Simulation summary

trigonal manganese ditelluride (P-3m1) (constrained to the VTe2 lattice) was studied in HISS, where its computed bandgap equals 0.0 eV. KGaSnS4 (I-4) (+1.5% biaxial strain in the (001) plane) was studied in r2SCAN, where its volume per atom equals 29 Å³ per atom. tetragonal TiPd2 (I4/mmm) was studied in PET-MAD-S 1.6 (machine-learned potential) (remark: without LO-TO splitting), where its highest optical phonon frequency at Γ equals 216 1/cm. Within optPBE-vdW, orthorhombic HfSn2GeO8 (Cmm2) is found to have an average electron effective mass of 0.26 mₑ. Within PBEsol, tetragonal Ti2Ru3AgAl2 (P4/mmm) is found to have an average DOS within approximately ±0.2 eV of the Fermi level of 0.258 states/eV per atom, a G_VRH of 94.81 GPa, a Young's modulus (Voigt–Reuss–Hill average) of 243.9 GPa, an elastic tensor component C11 of 346.1 GPa, an elastic tensor component C12 of 122.7 GPa and an elastic tensor component C13 of 132.2 GPa. Within PBEsol, La2PbTiO6 (R-3) is found to have a lowest optical-branch frequency at the BZ center (negative for an imaginary mode) of 76.35 1/cm, a mean electronic dielectric constant ε∞ of 6.372, a static refractive index n(0) averaged over directions of 2.524 and a birefringence Δn (ne − no) of -0.085. trigonal TiPtTe4 (P-3m1) was studied in vdW-DF2, where its E_f equals -0.5 eV atom⁻¹. Within r2SCAN, cubic K2NaCuF6 (Fm-3m) is found to have a net magnetic moment μ of 0.2 μB/atom. Al2PAs (P-4m2) was studied in GFN1-xTB (tight binding), where its volume per atom equals 21 Å³ per atom. tetragonal Mo2Ir (I4/mmm) was studied in LDA (VWN), where its average DOS within approximately ±0.2 eV of the Fermi level equals 0.582 states/eV per atom and its mean Fermi speed equals 5.402 10⁵ m/s. monoclinic Pb4GeSn3 (Cm) was studied in r2SCAN, where its computed bandgap equals 0.0 eV. B2NP (Pmn21) (-2.25% uniaxial strain along [010], other dimensions held) was studied in r²SCAN0, where its computed minimum vertical band gap equals 2.478 eV.